HF(a) + O(a) → OH(a) + F(a) on Pt(111); optB88-vdW//rev-vdW-DF2 (remark: the same calculation in rev-vdW-DF2 missed its lab check; the top lies below the separated reactants or products); activation energy relative to the separately adsorbed reactants 0.30 eV
the reaction CCHCHCHCHC* + O* → CCHCHCHCC* + OH* on Ir(100); r2SCAN+rVV10//rev-vdW-DF2 (remark: the same calculation in rev-vdW-DF2 missed its lab check); activation energy relative to the separately adsorbed reactants 1.45 eV